Calculated properties

| formula | symmetry | system | functional | remark | result |
|---|---|---|---|---|---|
| In2CoNiSb2 | R3m | - | r2SCAN+rVV10 | - | N(E) within ~0.2 eV of EF 0.290 states/eV per atom |
| B2 PdAl | Pm-3m | +3.38% shear, axes [110] and [001] | AM05 | - | N(E) within ~0.2 eV of EF 0.315 states/eV per atom; average Fermi velocity 10.34 10⁵ m/s; E_strain 4.858 meV per atom; shear stress 3.359 GPa |
| InB4P3As2 | R3m | at 6 GPa | DFT-r2SCAN | - | density 4.709 g cm⁻³; average nearest-neighbor distance ⟨dNN⟩ 2.020 Å; average nearest-neighbor distance at the 4-coordinate In site 3.079 Å |
| Li6YLuAs4 | C2/m | - | DD-RSH-CAM+SOC | - | calculated direct gap Eg,dir 0.571 eV |
| YAu2Ga2 | I4/mmm | - | DFT-HSE06 | - | calculated bandgap energy 0.00 eV |
| TiAgCu | I4mm | - | DFT-r2SCAN | - | N(E) within ~0.2 eV of EF 0.392 states/eV per atom; average Fermi velocity 3.964 10⁵ m/s; spin polarisation near the Fermi level 36.92 %; largest atomic spin magnetic moment 0.517 Bohr magnetons; directionally averaged bare plasma frequency 3.457 eV; ħω_p,ab 3.781 eV |
| K4NaAg3O4 | I-42m | - | WC | doubtful: the cell and its end members may not have kept one structure | mixing energy relative to KNaO and KAgO in the P4/nmm structure 2.177 meV per atom |
| MoSi2-type Ti2Pd | I4/mmm | - | EAM (force field) | without LO-TO splitting | highest Γ-point phonon frequency 252 cm-1 |